## In2ZrCl6(001) surface in C2/m, t_film = 5.7 Å
SOGGA results
remark: doubtful: it includes the strain energy of another functional's geometry
surface energy: 0.02 J/m²

## RbTl2F7(100) surface in Cmmm, t_film = 3.4 Å
N12 results
remark: doubtful: it includes the strain energy of another functional's geometry
surface energy: 0.32 J/m²

## In2PSb in Cm, (010) surface, 4.4 Å film
hybrid DFT (HSE06) results
surface energy: 0.39 J/m²

## SrAgAl2Si in Imm2, (010) surface, 10.9 Å film
DFT-LDA results
remark: doubtful: it includes the strain energy of another functional's geometry
surface energy: 1.05 J/m²